When MnF2 (Fd-3m) is calculated with DFT (r2SCAN), the spin polarisation of a current along its best direction is 0.0 %, the largest altermagnetic splitting is 0.00 eV and the mean altermagnetic splitting is 0.000 eV.
We ran r²SCAN+U+rVV10 on CoMoCl5 (Cmme) and found that its density is 3.01 g/cm³ and its energy above competing phases is 80 meV/atom.
When NH4SnI5 (P-42m) is calculated with hybrid DFT (HSE06), the calculated band gap is 1.50 eV.
When BeSiO3 (Pbcm) is calculated with hybrid DFT (HSE06), the calculated least direct gap is 7.77 eV.